DFT results

Formula; Space group; System; Functional; Remark; Result; experiment
ordered Rb₀.₅Cs₂.₅P; P3m1, #156; -; PBEsol; -; ΔEf -0.18 eV per atom; -
SrPbHf₂O₆; Imm2, #44; -; HSE06; -; computed Eg 4.66 eV; -
HgPb3S4; P-43m; -; PBEsol; -; cell volume per atom 32.3 Å³ per atom; -
Zn2TeS; Pmc21; -; PBEsol; -; "directionally averaged lattice thermal conductivity κL at 300 K 11.68 W/m·K; lattice thermal conductivity (κxx + κyy + κzz)/3 at 300 K with one isotope per element 12.41 W/m·K"; -
Sr₄Sb₂O; I4mm, #107; +2.4% (001) biaxial strain; r²SCAN; doubtful: two programs disagree under PBEsol; static dielectric constant 29.7; -
Ba₂Se₃; Cmc2₁, #36; -; HSE06; -; computed Eg 2.19 eV; -
Ba4SbTe2Cl; I4/mmm; -; HSE12s+SOC; -; computed min. direct gap 1.003 eV; -
TiPtRhZn; I-4m2; -; MACE-MPA-0 (machine-learned potential); -; lowest optical phonon frequency at Γ (imaginary shown as negative) 114.2 cm-1; -
Zr4InSnN2; P-6m2; -; WC; -; density of electronic states g(E) within roughly 0.2 eV on either side of the Fermi level 0.426 states/eV per atom; -
KAgZn₃O₄; Cm, #8; +1.6% (010) biaxial strain; DD-r2SCANH; -; computed min. direct gap 2.366 eV; -
RbAgCaH₄; I4mm, #107; -; r²SCAN; -; "lowest optical phonon frequency at Γ (imaginary shown as negative) -511.6 cm-1; ε∞ (isotropic average) 3.923; polarization-averaged long-wavelength refractive index 1.981; double refraction (ne − no) -0.154"; -
IrCuAl₂; P6₃mc, #186; -; HSE12s; -; density of electronic states g(E) within roughly 0.2 eV on either side of the Fermi level 0.373 states/eV per atom; -
chlorargyrite (silver(I) chloride); -; -; HSE06+BSE; -; binding energy of the first direct exciton 0.505 eV; exciton binding energy = 30 meV, or 0.03 eV
ordered Mg₀.₅Zn₀.₅O; I4₁/amd, #141; fixed MgNiO₂ cell; HSE06; without LO-TO splitting; highest-frequency Γ mode without LO–TO splitting 549 cm-1; -
KLiTa₂O₆; Fm3̄m, #225; -; PBEsol; -; "ε∞ (isotropic average) 5.412; polarization-averaged long-wavelength refractive index 2.326; double refraction (ne − no) 0.000"; -
Cs₂SnPbSb₂; Pm, #6; -; HSE06; -; "calculated density 5.440 g/cm^3; mean distance to the closest neighbouring atom 3.226 angstrom; mean nearest-neighbour (NN) distance of tin for a coordination number of 3 2.944 angstrom; mean nearest-neighbour (NN) distance of lead for a coordination number of 3 3.016 angstrom"; -